Calculations on an In atom (bonded to 6 O; to 5 O without the defect; 2.77 Å from the defect) at interstitial H (charge +1; as a hydroxyl; nearest metals Ga at 2.5 Å, In at 2.7 Å, In at 2.8 Å, Ga at 3.1 Å and In at 3.1 Å) in amorphous InGaZnO$_4$ with r²SCAN (remark: such values missed their lab check, which had only other elements; a learned potential made the glass; the sign means little, as η is near 1) yield a ¹¹⁵In quadrupole coupling C_Q (eQV_zz/h) of 320 MHz and an asymmetry η$_Q$ of the quadrupole coupling tensor of 0.90.
Calculations on CO2 adsorbed on hydroxylated monoclinic HfO2(-111), with 2.3 terminal OH, 2.3 bridging OH and 2.3 H2O per nm² (coverage 0.76 per nm², intact) with rev-vdW-DF2//r²SCAN+rVV10 (remark: not checked against measurements) yield an adsorption energy, negative when adsorption is favourable of -0.55 eV.
With r²SCAN, we obtain for S on Si's site next to interstitial H in diamond cubic Si [Fd-3m] (net spin 0 μB at charge +1 and 1 μB at charge 0) (remark: depends on the cell's size) a ΔQ in the one-dimensional configuration coordinate diagram (+1/0) of 0.49 amu^½ Å and a maximum ionic displacement between the +1 and 0 charge states of 0.03 Å.
With r²SCAN ΔSCF, we obtain for the phosphorus-magnesium pair (P$_{Si}$–Mg$_{Si}$) in quartz (SiO$_2$) [P3$_2$21, No. 154] (charge -1, atom: O with 1 P at 1.47 Å and 1 Mg at 1.97 Å, 1.5 Å from the defect) (remark: such values missed their lab check) an O 1s XPS chemical shift relative to the defect-free host of -1.17 eV, an initial-state O 1s binding-energy shift with respect to the pristine crystal of -1.15 eV and a ΔE$_B$(O 1s) due to final-state effects (vs. the pristine host) of -0.02 eV.
With harmonic transition-state theory on RPBE//rev-vdW-DF2, we obtain for the reaction Mo(CH2CCH2)Cp(CO)2* → MoCp(CO)2* + CH2CCH2* on Mo(321) (remark: the barrier may be too low, as DFT didn't follow the whole path) a log10 of the forward rate constant in s⁻¹ at 200 °C of 3.6, a log10 of the forward rate constant in s⁻¹ at 300 °C of 5.4, a log10 of the forward rate constant in s⁻¹ at 400 °C of 6.7 and a log10 of the backward rate constant in site⁻¹ s⁻¹ at 300 °C and unit coverages of -3.2.
With GGA-PBEsol, we obtain for the densely packed steps that alternate between A and B on the (0001) facet of Ru [P6$_3$/mmc, No. 194] (unreconstructed monolayer-high steps modeled by a (01$\bar{1}$9) vicinal slab with 10.5 Å terraces, mean value for the two steps that alternate) (remark: the same calculation in r2SCAN+rVV10 missed its lab check) an energy to form one repeat length of step edge of 617 meV and a formation energy per unit length of step edge of 229.8 meV/Å.
Calculations on the reaction [C5H7O2]* + Hf(NMe2)4 → NMe2* + [C5H7O2]Hf(NMe2)3* (Hf(NMe2)4 = tetrakis(dimethylamido)hafnium) at a full inhibitor layer of acetylacetone (enol) (bound by Hacac → C5H7O2* + ½ H2; 2.7 per nm²), less one molecule per cell, on bare Cu(111) (1.48 nm² cell) with optB88-vdW//r²SCAN+rVV10 (remark: not checked against measurements; a product has no bond to the surface, and might desorb) yield an adsorbed-product state energy with respect to the isolated reactants of -2.02 eV.